Calculated properties

- Ba2ZnO3 (C2/c), ion: Cu, by: interstitial, directions: 1: PBEsol (on a learned potential's structures, which DFT didn't relax again where its forces were small, with any size correction from that potential's own relaxations) migration energy E_m of Cu_i along the easiest route 0.9 eV
- two-layer pseudowollastonite (calcium metasilicate): r2SCAN (on a learned potential's structures, which DFT didn't relax again where its forces were small, with any size correction from that potential's own relaxations) migration energy E_m of Cu_i along the easiest route 0.737 eV